Calculated properties

Calculations on a slab model of the monoclinic HfO2 (111) surface (P21/c, free-standing, 2 cation layers) (with 4 × (O replaced by 2 F) on each face per 49 Å² cell) with r2SCAN+rVV10 (remark: not checked against measurements; it may have no barrier to the lower form; only metastable) yield a surface energy per unit area (mean of both faces, relative to the crystal and free HF and H2O at 0 K) of -0.71 J m⁻², an energy above the monoclinic bulk (space group P21/c), with HF and H2O referenced to the free molecules at 0 K of -538.2 meV per cation, a ΔE_rxn per O exchanged for 2 F (clean-slab reference, HF consumed, H2O formed, negative if favored) of -1.814 eV, a relative energy (vs. this slab's lowest-energy structure found) of 60 meV per cation, an abs(E_vac(top face) − E_vac(bottom face)) of 0.00 eV and a shift in bulk-based ionization potential from the bare-slab value (averaged over both surfaces) of 2.81 eV.
Calculations on an unsupported 6-cation-layer Hf0.5Zr0.5O2 (100) slab cleaved from the antipolar Pbca phase (indexed on a 10.0 × 5.2 × 5.1 Å cell, Hf and Zr in alternate planes, with 1 × (O replaced by NH) on each face per 27 Å² cell) with r2SCAN on r2SCAN+rVV10 geometries (remark: not checked against measurements) yield a surface energy per unit area (mean of both faces, relative to the crystal and free NH3 and H2O at 0 K) of 2.69 J m⁻², an energy above the monoclinic bulk (space group P21/c), with NH3 and H2O referenced to the free molecules at 0 K of 782.5 meV per cation, an energy of the uncleaved crystal above the bulk monoclinic phase (space group P21/c) of 40.9 meV per cation and an energy per O-to-NH exchange on the clean film by reaction with NH3 and loss of H2O (products minus reactants) of 1.163 eV.
With LDA on r2SCAN+rVV10 geometries, we obtain for a slab model of the monoclinic ZrO2 (011) surface (P21/c, free-standing, 8 cation layers) (bare) (remark: not checked against measurements) a surface energy per unit area (mean of both faces) of 1.69 J m⁻², an energy difference E − Em (m: bulk monoclinic P21/c phase) of 499.9 meV per cation and an abs(E_vac(top face) − E_vac(bottom face)) of 0.00 eV.
With one-shot HSE06 on r2SCAN+rVV10 orbitals and geometries, we obtain for a wurtzite GaN (0001) slab model (space group P63mc, 6 cation layers, no substrate) (2×2 cell, with 3 × (Cl⁻ added on the positive face and H⁺ added on the negative face) per 35 Å² cell) (remark: not checked against measurements) a surface energy per unit area (mean of both faces, relative to the crystal and free HCl at 0 K) of -0.06 J m⁻² and a 0 K formation energy E_form relative to wurtzite bulk (P63mc) and HCl(g) of -10.2 meV per cation.